[DFT-r2SCAN] BaIrGa [#194]: worst-axis resistivity scaling figure of merit ρ0 × λ = 29.1 ×10⁻¹⁶ Ω m²
[r²SCAN shifted to the HSE06 gap+SOC] BiHg4Se2Cl5 [P21/c]: refractive index n along [010] at λ = 589 nm = 2.45, 589 nm refractive index for polarization 7° off the c-axis = 2.56, refractive index nearly perpendicular to (100) at a wavelength of 589 nm = 2.70
[DFT-r2SCAN] Sr2(O2)F2 [#12]: magnitude of e²qQ/h at the O site = 18.7 MHz, highest ν_NQR(O) = 5.60 MHz, F-site Vzz = -0.96 ×10²¹ V/m², F-site field-gradient asymmetry parameter = 0.85
[DFT-r2SCAN] Sc4HfAs5 [#71]: DOS at the Fermi level = 0.20 per eV per atom
[DFT-r2SCAN] Y6Ni2Pd [#71]: ⟨q_Bader⟩(Y) = 1.09 e, ⟨q_Bader⟩(Ni) = -1.94 e, ⟨q_Bader⟩(Pd) = -2.65 e
[r²SCAN+rVV10 shifted to the HSE06 gap] NpCl4 [#12]: long-wavelength limit of the optical refractive index n∞ = 1.97, high-frequency dielectric constant ε∞ = 3.87, RI at 589 nm = 2.04, long-wavelength birefringence = 0.159, birefringence at 589 nm = 0.193, Abbe value = 14
[DFT-r2SCAN] Sr2BiIn3O8 [R3m]: hole effective mass in the ab plane = 5.5 m_e, hole effective mass along the c axis = 0.48 m_e
[DFT-r2SCAN] Hf2CoIrSb2 [#6]: Co–Sb nearest-neighbor distance = 2.59 angstrom, Hf–Co nearest-neighbor distance = 2.60 angstrom, Ir–Sb nearest-neighbor distance = 2.69 angstrom
[DFT-r2SCAN] CaPdGe [#62]: ħω_p = 3.96 eV, rms Fermi velocity ⟨v_F²⟩^(1/2) = 4.92 ×10⁵ m/s, product of resistivity and mean free path = 16.9 ×10⁻¹⁶ Ω m², smallest intraband plasma frequency = 3.38 eV, ωp,max = 4.43 eV, ρ0λ along the best axis = 13.5 ×10⁻¹⁶ Ω m²
[GW (G0W0@r²SCAN)] Sr3Ga3Ge2NbO14 [#150]: calculated lowest direct bandgap = 5.92 eV, quasiparticle weight at the valence band maximum = 0.76, quasiparticle residue at the bottom of the conduction band = 0.81, calculated electronic band gap Eg with SOC included = 5.88 eV, calculated minimum vertical band gap in the presence of SOC = 5.92 eV
[r²SCAN+SOC] MgCN2 [#62]: spin-orbit-induced spin splitting in the valence band = 0.00 meV, coefficient α of the SOC-induced valence-band spin splitting = 0.00 eV Å, conduction band spin-splitting energy = 0.00 meV, linear spin-splitting coefficient of the conduction band = 0.00 eV Å
[DFT-r2SCAN] HfTi2Se4 [C2/m]: formation energy from the elements = -1.36 eV per atom